DFT results

Compound  Space group  System  Functional  Remark  Result
α-quartz SiO2  P3221  Mg on Si's site next to Sn on Si's site, charge -2  DFT (r2SCAN)  -  Bader charge of O (one atom 1.1 Å from the defect's centre) -1.24 e; Bader charge of O (one atom 2.2 Å from the defect's centre) -1.59 e; Bader charge of O (one atom 2.6 Å from the defect's centre) -1.46 e; Bader charge of O (one atom 2.7 Å from the defect's centre) -1.58 e; Bader charge of O (one atom 3.0 Å from the defect's centre, the lower in value of 2 sorts there) -1.58 e; Bader charge of O (one atom 3.0 Å from the defect's centre, the higher in value of 2 sorts there) -1.46 e
beta-gallium(III) oxide  C2/m  silicon at the gallium position adjacent to a vacancy on the gallium sublattice (SiGa–VGa), charge -2, on the Ga site with 4 O at 1.84 to 1.87 Å, atom: O with 1 Si at 1.75 Å and 2 Ga at 1.95 Å, 1.7 Å from the defect  DFT (r2SCAN)  -  Bader charge of O (ground state) -1.43 e; change in the Bader charge of O (from the perfect crystal) -0.13 e
a-InGaZnO$_4$ with OH coverage of 6.9 nm⁻²  -  O atom (bonded to H and C, and to Ga of the surface; donating an H bond to O) of intact adsorbed MeOH, adsorbed at a surface density of 0.86 × 10¹⁴ per cm²  r2SCAN on r2SCAN+rVV10 geometries  one small patch, and a learned potential made the glass; the surface is metastable, as it has a lower form; at best metastable, as a reacted form is lower  Bader charge of O (ground state) -1.27 e; Bader charge of O (with the core hole, counting its charge) -0.95 e; adsorbate's gain of Bader electrons with the core hole (which overstates the charge transfer) 0.19
gaseous triisopropoxooxovanadium (VO(OiPr)3)  -  O atom (bonded to V), isolated molecule  r2SCAN on r2SCAN+rVV10 geometries  -  Bader charge of O (ground state) -0.81 e; Bader charge of O (with the core hole, counting its charge) -0.52 e
bixbyite indium(III) oxide  -  carbon at the oxygen position (CO), charge +4, atom: O with 1 C at 1.29 Å and 2 In at 2.23 to 2.34 Å, 1.3 Å from the defect  DFT (r2SCAN)  metastable, as the same atoms form a lower defect  Bader charge of O (ground state) -1.27 e; change in the Bader charge of O (from the perfect crystal) 0.02 e
RuAl(110) (clean surface)  -  O atom (in CO; bonded to C) of reacted Cr(CO)6 (split into C5CrO5 (on Al and Ru) and CO (on Al and Ru)), adsorbed at a surface density of 1.00 × 10¹⁴ per cm²  r2SCAN on r2SCAN+rVV10 geometries  other products may be lower  Bader charge of O (ground state) -1.11 e; Bader charge of O (with the core hole, counting its charge) -0.73 e; adsorbate's gain of Bader electrons with the core hole (which overstates the charge transfer) 0.97
bare, unpassivated ($\bar{1}$11) surface of the monoclinic polymorph of ZrO$_2$  -  surface O atom (bonded to 2 Zr, and to Hf of the adsorbate; 0.1 Å above the adsorbate-free surface's top heavy atom) beside intact adsorbed HfCl4, adsorbed at a surface density of 0.75 × 10¹⁴ per cm²  r2SCAN on r2SCAN+rVV10 geometries  partly dissociated, with a bond stretched by over 18%  Bader charge of O (ground state) -1.28 e; Bader charge of O (with the core hole, counting its charge) -0.79 e
orthorhombic Hf0.5Zr0.5O2 between W(001) electrodes with 6.0 more O per nm²  -  O atom (bonded to 1 W at 2.05 Å and 2 Zr at 2.14 to 2.19 Å; 2.6 Å from the defect's centre; 2.0 Å into the orthorhombic Hf0.5Zr0.5O2 from the electrode's outer plane that the polarization points towards) at H on O's site (1.1 Å outside the electrode's outer plane that the polarization points towards) in a stack  DFT (r2SCAN)  one small model of the interface; the stack has a lower, rebuilt form; includes a wider rearrangement of the stack  Bader charge of O (ground state) -1.34 e; gain of electrons on the atom with a core hole (in the bands within about 1 eV of the Fermi level) -0.03
clean Si(100)-p(2×2) surface with asymmetric dimers  -  O atom (in ClMoO2; bonded to Mo, and to Si of the surface) of the adsorbed product of the step MoO2Cl2 → MoO2Cl* + Cl*, adsorbed at a surface density of 0.85 × 10¹⁴ per cm²  r2SCAN on r2SCAN+rVV10 geometries  the product may have lower forms; less sure, as electrons probably drifted into a level that the hole pulls down  Bader charge of O (with the core hole, counting its charge) -0.84 e; adsorbate's gain of Bader electrons with the core hole (which overstates the charge transfer) 0.42
monoclinic HfO2  P21/c  Pd on Hf's site, charge -2  DFT (r2SCAN)  -  Bader charge of O (one atom 2.0 Å from the defect's centre, the lower in value of 2 sorts there) -1.24 e; Bader charge of O (mean over 2 atoms 2.0 Å from the defect's centre, the higher in value of 2 sorts there) -1.17 e; Bader charge of O (one atom 2.1 Å from the defect's centre) -1.24 e; Bader charge of Hf (one atom 2.9 Å from the defect's centre) 2.63 e; Bader charge of O (mean over 2 atoms 3.0 Å from the defect's centre) -1.25 e; Bader charge of O (mean over 2 atoms 3.1 Å from the defect's centre) -1.30 e
clean α-Al$_2$O$_3$(0001) slab  -  surface O atom (bonded to 2 Al, and to Si of the adsorbate; 0.5 Å above the adsorbate-free surface's top heavy atom) beside reacted SiMe2(NMe2)2 (split into C4H12NSi (on Al and O) and C2H6N (on Al)), adsorbed at a surface density of 0.73 × 10¹⁴ per cm²  r2SCAN on r2SCAN+rVV10 geometries  other products may be lower  Bader charge of O (ground state) -1.66 e; Bader charge of O (with the core hole, counting its charge) -0.96 e
buckled-dimer Si$_{0.5}$Ge$_{0.5}$(100)p(2×2) surface without adsorbates  -  O atom (in ClMoO2; bonded to Mo, and to Si of the surface) of reacted MoO2Cl2 (split into ClMoO2 (on Ge and Si) and Cl (on Si)), adsorbed at a surface density of 0.82 × 10¹⁴ per cm²  r2SCAN on r2SCAN+rVV10 geometries  one random arrangement of the alloy; other products may be lower  Bader charge of O (ground state) -1.31 e
hydroxyl-covered anatase TiO$_2$(001) with a terminal OH density of 4.7 × 10¹⁴ cm⁻²  -  surface O atom (bonded to Ti, and to In of the adsorbate; accepting an H bond from O; 0.1 Å below the adsorbate-free surface's top heavy atom) beside the adsorbed product of the step O-H* + InMe3 → O-InMe2* + CH4, adsorbed at a surface density of 0.78 × 10¹⁴ per cm²  r2SCAN on r2SCAN+rVV10 geometries  the real surface's full reconstruction is left out; the product may have lower forms  Bader charge of O (ground state) -1.13 e; Bader charge of O (with the core hole, counting its charge) -0.72 e
AlN(10$\bar{1}$0) (clean surface)  -  O atom (bonded to C) of intact adsorbed CO, adsorbed at a surface density of 1.08 × 10¹⁴ per cm²  r2SCAN on r2SCAN+rVV10 geometries  -  Bader charge of O (ground state) -1.11 e
gaseous propionic acid (EtCOOH)  -  O atom (bonded to C), single molecule in vacuum  r2SCAN on r2SCAN+rVV10 geometries  -  Bader charge of O (ground state) -1.20 e; Bader charge of O (with the core hole, counting its charge) -0.66 e
cassiterite (stannic oxide)  -  nitrogen at the oxygen position adjacent to tantalum at the tin position (NO–TaSn), in the q = 0 charge state  DFT (r2SCAN)  -  Bader charge of O (mean over 2 atoms 3.2 Å from the defect's centre) -1.28 e; Bader charge of O (mean over 2 atoms 3.9 Å from the defect's centre) -1.29 e; Bader charge of Sn (one atom 4.1 Å from the defect's centre) 2.57 e